Relaxed structures from a DFT study of the reaction CH2* → CH* + H* (decomposition of an adsorbed fragment; the group's H moves to a surface Si atom that is two bonds from its site) bridging the two atoms of one dimer (Si and Si) on otherwise clean Si(001)-2×1

They can include metastable forms and reference structures, such as a clean host or a free molecule. Learned potentials proposed many of the starting structures, and made any amorphous part.

A slab (CH36Si112), relaxed in r2SCAN+rVV10 with the first 64 atoms held:
149
Lattice="15.3748 0 0 0 15.3748 0 0 0 25" pbc="T T F"
H 1.922 0.789 6
H 5.766 0.789 6
H 9.609 0.789 6
H 13.453 0.789 6
H 1.922 3.055 6
H 5.766 3.055 6
H 9.609 3.055 6
H 13.453 3.055 6
H 1.922 4.633 6
H 5.766 4.633 6
H 9.609 4.633 6
H 13.453 4.633 6
H 1.922 6.899 6
H 5.766 6.899 6
H 9.609 6.899 6
H 13.453 6.899 6
H 1.922 8.476 6
H 5.766 8.476 6
H 9.609 8.476 6
H 13.453 8.476 6
H 1.922 10.742 6
H 5.766 10.742 6
H 9.609 10.742 6
H 13.453 10.742 6
H 1.922 12.32 6
H 5.766 12.32 6
H 9.609 12.32 6
H 13.453 12.32 6
H 1.922 14.586 6
H 5.766 14.586 6
H 9.609 14.586 6
H 13.453 14.586 6
Si 1.922 1.922 6.968
Si 5.766 1.922 6.968
Si 9.609 1.922 6.968
Si 13.453 1.922 6.968
Si 1.922 5.766 6.968
Si 5.766 5.766 6.968
Si 9.609 5.766 6.968
Si 13.453 5.766 6.968
Si 1.922 9.609 6.968
Si 5.766 9.609 6.968
Si 9.609 9.609 6.968
Si 13.453 9.609 6.968
Si 1.922 13.453 6.968
Si 5.766 13.453 6.968
Si 9.609 13.453 6.968
Si 13.453 13.453 6.968
Si 0 1.922 8.327
Si 3.844 1.922 8.327
Si 7.687 1.922 8.327
Si 11.531 1.922 8.327
Si 0 5.766 8.327
Si 3.844 5.766 8.327
Si 7.687 5.766 8.327
Si 11.531 5.766 8.327
Si 0 9.609 8.327
Si 3.844 9.609 8.327
Si 7.687 9.609 8.327
Si 11.531 9.609 8.327
Si 0 13.453 8.327
Si 3.844 13.453 8.327
Si 7.687 13.453 8.327
Si 11.531 13.453 8.327
Si 7.652 -0.002 9.694
Si 11.566 0.001 9.681
Si 15.324 0 9.677
Si 3.891 3.844 9.672
Si 7.651 3.843 9.669
Si 11.581 3.841 9.681
Si 15.344 3.842 9.69
Si 3.879 7.689 9.695
Si 7.653 7.688 9.7
Si 11.552 7.685 9.688
Si 15.323 7.687 9.678
Si 3.893 11.531 9.675
Si 7.648 11.533 9.673
Si 11.572 11.536 9.686
Si 15.346 11.533 9.69
Si 3.873 15.373 9.69
Si 1.9 0 10.941
Si 1.943 3.844 10.939
Si 9.609 3.843 10.917
Si 1.901 7.688 10.939
Si 1.944 11.531 10.941
Si 9.602 11.536 10.93
Si 9.617 0.006 10.96
Si 9.609 7.679 10.983
Si 13.445 0.003 11.133
Si 5.773 3.845 11.117
Si 13.438 7.683 11.13
Si 5.772 11.528 11.128
Si 13.459 11.539 11.145
Si 5.76 15.366 11.147
Si 13.462 3.837 11.15
Si 5.764 7.693 11.16
Si 1.921 1.923 12.266
Si 9.639 1.94 12.256
Si 9.606 5.732 12.272
Si 1.922 5.766 12.266
Si 1.926 9.608 12.268
Si 9.58 9.633 12.27
Si 9.603 13.448 12.276
Si 1.921 13.453 12.268
Si 5.75 1.928 12.526
Si 5.763 5.748 12.544
Si 13.457 5.768 12.547
Si 13.47 9.608 12.535
Si 13.444 1.91 12.559
Si 5.779 9.63 12.563
Si 5.766 13.438 12.552
Si 13.451 13.464 12.552
Si 7.789 1.955 13.746
Si 0.105 1.811 13.801
Si 11.404 1.858 13.8
Si 3.736 2.035 13.799
Si 3.738 5.654 13.798
Si 7.801 5.715 13.778
Si 11.413 5.718 13.773
Si 0.108 5.875 13.803
Si 0.111 9.495 13.804
Si 11.435 9.615 13.771
Si 3.743 9.723 13.802
Si 7.816 9.724 13.812
Si 3.738 13.339 13.802
Si 7.786 13.325 13.821
Si 0.105 13.565 13.803
Si 11.424 13.57 13.813
Si 2.863 -0.001 14.532
Si 0.989 3.842 14.533
Si 2.864 7.689 14.531
Si 0.981 11.531 14.535
Si 8.71 15.338 14.528
Si 10.49 11.58 14.569
Si 8.376 7.704 14.847
Si 10.742 7.675 14.843
Si 8.439 3.82 15.026
Si 10.842 3.801 15.011
Si 10.919 0.021 15.24
Si 0.641 0.002 15.26
Si 3.214 3.845 15.263
Si 0.641 7.684 15.267
Si 3.203 11.53 15.262
Si 8.275 11.53 15.299
C 9.568 7.689 16.34
H 7.881 3.789 16.409
H 11.368 3.819 16.408
H 9.572 8.591 16.95
H 9.573 6.79 16.955

A slab (CH34Si112), relaxed in r2SCAN+rVV10 with the first 64 atoms held:
147
Lattice="15.3748 0 0 0 15.3748 0 0 0 25" pbc="T T F"
H 1.922 0.789 6
H 5.766 0.789 6
H 9.609 0.789 6
H 13.453 0.789 6
H 1.922 3.055 6
H 5.766 3.055 6
H 9.609 3.055 6
H 13.453 3.055 6
H 1.922 4.633 6
H 5.766 4.633 6
H 9.609 4.633 6
H 13.453 4.633 6
H 1.922 6.899 6
H 5.766 6.899 6
H 9.609 6.899 6
H 13.453 6.899 6
H 1.922 8.476 6
H 5.766 8.476 6
H 9.609 8.476 6
H 13.453 8.476 6
H 1.922 10.742 6
H 5.766 10.742 6
H 9.609 10.742 6
H 13.453 10.742 6
H 1.922 12.32 6
H 5.766 12.32 6
H 9.609 12.32 6
H 13.453 12.32 6
H 1.922 14.586 6
H 5.766 14.586 6
H 9.609 14.586 6
H 13.453 14.586 6
Si 1.922 1.922 6.968
Si 5.766 1.922 6.968
Si 9.609 1.922 6.968
Si 13.453 1.922 6.968
Si 1.922 5.766 6.968
Si 5.766 5.766 6.968
Si 9.609 5.766 6.968
Si 13.453 5.766 6.968
Si 1.922 9.609 6.968
Si 5.766 9.609 6.968
Si 9.609 9.609 6.968
Si 13.453 9.609 6.968
Si 1.922 13.453 6.968
Si 5.766 13.453 6.968
Si 9.609 13.453 6.968
Si 13.453 13.453 6.968
Si 0 1.922 8.327
Si 3.844 1.922 8.327
Si 7.687 1.922 8.327
Si 11.531 1.922 8.327
Si 0 5.766 8.327
Si 3.844 5.766 8.327
Si 7.687 5.766 8.327
Si 11.531 5.766 8.327
Si 0 9.609 8.327
Si 3.844 9.609 8.327
Si 7.687 9.609 8.327
Si 11.531 9.609 8.327
Si 0 13.453 8.327
Si 3.844 13.453 8.327
Si 7.687 13.453 8.327
Si 11.531 13.453 8.327
Si 7.651 -0.001 9.694
Si 11.565 0.001 9.682
Si 15.324 -0.001 9.677
Si 3.889 3.841 9.668
Si 7.666 3.849 9.683
Si 11.572 3.847 9.694
Si 15.348 3.839 9.684
Si 3.875 7.69 9.69
Si 7.649 7.687 9.694
Si 11.553 7.684 9.686
Si 15.325 7.687 9.674
Si 3.894 11.53 9.676
Si 7.645 11.532 9.671
Si 11.572 11.534 9.686
Si 15.347 11.532 9.689
Si 3.873 15.372 9.69
Si 1.944 3.839 10.937
Si 1.901 7.688 10.937
Si 1.944 11.529 10.941
Si 9.599 11.548 10.928
Si 1.9 15.372 10.94
Si 9.616 0.016 10.96
Si 9.614 3.882 10.969
Si 9.606 7.687 10.973
Si 5.77 3.833 11.108
Si 13.47 3.824 11.139
Si 5.759 7.692 11.149
Si 13.442 7.679 11.123
Si 5.772 11.525 11.13
Si 13.46 11.535 11.144
Si 5.759 15.362 11.147
Si 13.446 15.371 11.133
Si 1.922 1.92 12.267
Si 9.637 1.951 12.269
Si 1.923 5.763 12.258
Si 9.605 5.796 12.346
Si 1.926 9.607 12.268
Si 9.58 9.634 12.252
Si 1.922 13.451 12.268
Si 9.601 13.457 12.278
Si 5.752 1.922 12.527
Si 5.741 5.741 12.514
Si 13.485 5.754 12.521
Si 13.471 9.599 12.529
Si 13.449 1.904 12.556
Si 5.782 9.619 12.559
Si 5.768 13.435 12.553
Si 13.452 13.457 12.553
Si 0.106 1.803 13.803
Si 11.416 1.857 13.801
Si 3.738 2.028 13.798
Si 7.787 1.953 13.755
Si 3.733 5.65 13.79
Si 7.733 5.717 13.796
Si 11.487 5.722 13.792
Si 0.117 5.866 13.794
Si 0.111 9.49 13.804
Si 11.428 9.608 13.755
Si 3.745 9.719 13.802
Si 7.825 9.713 13.806
Si 3.739 13.335 13.802
Si 7.787 13.314 13.825
Si 0.107 13.559 13.802
Si 11.423 13.555 13.811
Si 0.993 3.832 14.531
Si 2.862 7.685 14.528
Si 0.985 11.525 14.535
Si 8.706 15.33 14.529
Si 2.864 15.369 14.533
Si 10.483 11.568 14.572
Si 8.312 7.701 14.901
Si 10.903 7.681 14.938
Si 8.445 3.831 15.018
Si 10.84 3.811 14.963
Si 10.916 0.012 15.228
Si 3.218 3.842 15.258
Si 0.637 7.676 15.262
Si 3.207 11.526 15.263
Si 8.27 11.513 15.308
Si 0.642 15.369 15.262
C 9.582 7.553 16.162
H 7.898 3.794 16.404
H 9.597 6.677 16.811
